Computed values

formula  symmetry  case  theory  mean nearest-neighbour distance [angstrom]  z_max − z_min of the slab's atomic positions [angstrom]  shortest interatomic distance [angstrom]
Ba₂PbF₆ (barium lead fluoride)  Immm, no. 71  (100) surface plane, 6.4 Å film  HSE  2.541  4.133  2.409
TiCo2Si  Fm-3m  (110) surface, 6.0 Å film  r²SCAN  2.399  4.181  2.332